DFT results

We ran r2SCAN+rVV10 on BiFS (space group P3m1, trigonal) and found that its per-atom electron population of the occupied F(2p) states is 5.6 and its F 2p-band center vs. VBM (occupied states) is -4.21 eV.
We ran r2SCAN+rVV10 on AgAu2GaTe4 (space group I-42m, tetragonal) and found that its per-atom electron population of the occupied Ag(4d) states is 9.8, its mean energy of the filled silver 4d states measured from the Fermi level is -4.33 eV, its per-atom electron population of the occupied Au(5d) states is 9.7, its mean energy of the filled gold 5d states measured from the Fermi level is -4.20 eV, its per-atom electron population of the occupied Ga(4s) states is 1.2 and its mean energy of the filled gallium 4s states measured from the Fermi level is -7.17 eV.
We ran r²SCAN on AlInLa2Pd4 (space group P-3m1, trigonal) and found that its per-atom electron population of the occupied La(5d) states is 2.0, its mean energy of the filled lanthanum 5d states measured from the Fermi level is -2.48 eV, its per-atom electron population of the occupied La(4f) states is 0.2, its mean energy of the filled lanthanum 4f states measured from the Fermi level is -2.37 eV, its per-atom electron population of the occupied Pd(4d) states is 9.3 and its mean energy of the filled palladium 4d states measured from the Fermi level is -3.31 eV.
When CdCl4InNa (space group P2_1/m, monoclinic) is calculated with r2SCAN+rVV10, the per-atom electron population of the occupied Cd(4d) states is 10, the Cd 4d-band center vs. VBM (occupied states) is -7.69 eV, the per-atom electron population of the occupied In(5s) states is 1.9, the In 5s-band center vs. VBM (occupied states) is -1.82 eV, the per-atom electron population of the occupied In(5p) states is 0.7 and the per-atom electron population of the occupied Cl(3p) states is 5.6.